Computed values

compound & space group & functional & result \\
\hline
Bi2(SO4)3 & C2/c & r2SCAN meta-GGA & ε(0) 19.4 \\
Y2BiO2 & I4/mmm & r2SCAN meta-GGA & percentage change in lattice constant a for a volume change of 1% 0.27; per cent change in c-axis length for a unit-cell volume change of 1 per cent 0.46 \\
CdBeTe2 & I-42d & r2SCAN meta-GGA & powder SHG coefficient 27.3 pm/V; maximum SHG coefficient d for parallel pump and harmonic polarizations 37.3 pm/V; nonlinear optical Miller delta δM 0.106 pm/V \\
PbSe & P63mc & HSE06+SOC & intrinsic Seebeck coefficient at 300 K with DOS scattering 219 μV K⁻¹; intrinsic Seebeck coefficient at 600 K with DOS scattering 105 μV K⁻¹; intrinsic Seebeck coefficient at 900 K with DOS scattering 58 μV K⁻¹ \\